Computed values

Compound, Symmetry, Case, Theory, Calculated band gap [eV]
InCu₂LaO₄, "P3̄m1, trigonal", +3% (0001) biaxial strain, HISS+SOC, 2.23